At the r2SCAN+rVV10 with HSE06 band edges level, orthorhombic SrZrO3(010) on top of SiGe(110) shows a ΔEv (SrZrO3 relative to SiGe) of -3.41 eV and a ΔEc (SrZrO3 relative to SiGe) of 0.88 eV. According to r2SCAN+rVV10 with HSE06 band edges, Ag2SO4(001) on top of PbS(100) has a ΔEv (Ag2SO4 relative to PbS) of -1.48 eV. According to r2SCAN+rVV10 with HSE06 band edges, P63/mmc BaAgSb(0001) on P41212 SiO2(101) has a ΔEv (BaAgSb relative to SiO2) of 4.85 eV and a ΔEc (BaAgSb relative to SiO2) of -2.35 eV. At the r2SCAN+rVV10 with HSE06 band edges level, trigonal GeO2(10-10) on top of AlPO4(10-10) shows a ΔEv (GeO2 relative to AlPO4) of -0.34 eV and a ΔEc (GeO2 relative to AlPO4) of -2.75 eV.